DFT results

formula  symmetry  case  functional  remark  result
Cu₅NiCo  Cm  -  PET-OMat-S (machine-learned potential)  -  average volume per atom 11.5 Å3/atom
Al₄CaBaO₈  Pm  biaxial ε∥ = -0.75%, (100) plane  DFT-PBEsol  -  computed electronic band gap 4.38 eV
CuVAl  I4mm  -  TM  doubtful: it includes the strain energy of another functional's geometry  E_f -0.15 eV per atom
Na3LaAs2  P-3m1  -  r2SCAN+D3(BJ)  -  E_f -0.95 eV per atom
Pb₂SnSi₁₃  P-42m  -  DFT (r2SCAN)  -  average volume per atom 22.9 Å3/atom
MnCs₂F₅  P4/mmm  +1.5% biaxial (001) strain at constant perpendicular cell length  DFT (r2SCAN)  not the ground state  magnetic moment 0.50 μ_B/atom
In₃MgBa  I-4m2  2 GPa  PET-OMAD-S (machine-learned potential)  -  average volume per atom 27.2 Å3/atom
Cu2BiAlSe4  I-42m  -  SevenNet-0 (machine-learned potential)  without LO-TO splitting  top zone-centre optical mode 336 cm^-1